Calculated properties

C6N6O3 (P2_1, monoclinic), +2.25% biaxial strain in the (001) plane by r2SCAN+D3(BJ) → E_strained − E_unstrained 0.525 meV per atom, average in-plane stress (σxx + σyy)/2 (tensile > 0) 0.194 GPa
LiTcO4 (Cmcm) by hybrid DFT (HSE06) → absorption edge at α = 10 μm⁻¹ 5.022 eV, power reflection coefficient at 589 nm 10.92 %, n(589 nm) 1.987, k at 589 nm 0.000, n(193 nm) 1.285, k at 193 nm 1.124
GeSc2S4 (Cmme, orthorhombic) by DFT (LDA) (remark: doubtful: the cell's symmetry or starting geometry may have kept it from a lower structure) → calculated band-gap energy 0.40 eV
NaLiInGaS4 (P1, triclinic) by MACE-MPA-0 (machine-learned potential) → formation energy from the elements -0.87 eV atom⁻¹
Cu2Fe2TeO6 (C2/m) by DFT (r2SCAN) → mean bond length between the Fe site and its 6 nearest neighbours 2.103 Å
FePdSe4 (P-1, triclinic) by HISS → electronic DOS in a window of about ±0.4 eV centered on the Fermi energy 0.382 states/eV per atom
Ti2Ta2W2C3 (C2/m, monoclinic) by DFT-PBEsol → cell volume per atom 12.8 Å³ per atom
Ru4Rh3Co (Pm, monoclinic), +1.6% biaxial strain in the (001) plane by DFT (r2SCAN) → electronic DOS in a window of about ±0.2 eV centered on the Fermi energy 1.004 states/eV per atom, spin polarization near the Fermi level 6.43 %, maximum atom-resolved spin moment 2.003 μB
KMnF2Cl2 (P4/mmm) by DFT-PBEsol → cell volume per atom 19.6 Å³ per atom
Ti6Al2O (P-3m1), at 3 GPa by DFT (r2SCAN) → power reflection coefficient at 589 nm 54.52 %, n(589 nm) 3.182, k at 589 nm 3.240, n(193 nm) 1.470, k at 193 nm 1.806
Y4AsP2Se (P2/m) by LDA+SOC → calculated band-gap energy 0.00 eV
Ti2V2C3 (C2/m, monoclinic), -2.25% biaxial strain in the (001) plane, other dimensions held by DFT-PBEsol → electronic DOS in a window of about ±0.2 eV centered on the Fermi energy 0.393 states/eV per atom, E_strained − E_unstrained 19.25 meV per atom, average in-plane stress (σxx + σyy)/2 (tensile > 0) -13.51 GPa
Hg3ZnSe2Te2 (R3m) by DFT (LDA) → B0 66 GPa
RbCuAg2Se2 (C2/m, monoclinic) by r2SCAN+D3(BJ)-ATM → me* 0.43 mₑ
Ta3Nb4Co6 (R-3m, rhombohedral) by OFR2 → calculated band-gap energy 0.00 eV
In2B6N5P3 (P3m1, trigonal) by TASK → electronic DOS in a window of about ±0.4 eV centered on the Fermi energy 0.046 states/eV per atom
Ir4Zn3In3 (P2/m, monoclinic) by DFT-PBEsol → cell volume per atom 17.4 Å³ per atom
CS2 (P6_3/mmc, hexagonal) by hybrid DFT (HSE06) → calculated band-gap energy 0.00 eV
FeCo3B2 (Fmm2, orthorhombic) by PET-OMat-S (machine-learned potential) → formation energy from the elements -0.27 eV atom⁻¹
36H-SiC, +0.5% biaxial strain in the (0001) plane by PET-OMAD-S+D3(BJ) (machine-learned potential) → E_strained − E_unstrained 0.929 meV per atom, average in-plane stress (σxx + σyy)/2 (tensile > 0) 2.894 GPa
Hg2SnGeP4 (I-4, tetragonal) by MACE-MPA-0 (machine-learned potential) → polycrystalline shear modulus in the Voigt-Reuss-Hill approximation 22.30 GPa, Hill-averaged Young's modulus 60.13 GPa, elastic modulus C11 87.86 GPa, elastic modulus C12 57.09 GPa, elastic modulus C13 54.64 GPa, elastic modulus C33 86.10 GPa
Ti10Zn8GaGe (I4/mmm, tetragonal) by DFT-PBEsol → cell volume per atom 14.9 Å³ per atom
TiSnS2Se2 (C2/m, monoclinic) by r2SCAN+rVV10 → electronic DOS in a window of about ±0.2 eV centered on the Fermi energy 0.183 states/eV per atom
SrNiAgSi (R3m, rhombohedral) by SevenNet-l3i5 (machine-learned potential) → lowest optical-branch frequency at the BZ center (negative for an imaginary mode) 88.93 cm-1